Calculations on monoclinic MgCd2ZnS4 in Pm, No. 6 ((001) biaxial strain, ε = +2.4%) with r2SCAN+D4 yield a static dielectric constant of 8.4.